Calculated properties

* gaseous Mg(EtCp)⁺, cation of: (ethylcyclopentadienyl)magnesium: ωB97M-V//ωB97X-D3(BJ) spin multiplicity of the ground state 1
* gaseous W(CO)(NO)⁻, anion of: carbonyl(nitrosyl)tungsten: ωB97M-V//ωB97X-D3(BJ) (remark: spin-contaminated) spin multiplicity of the ground state 1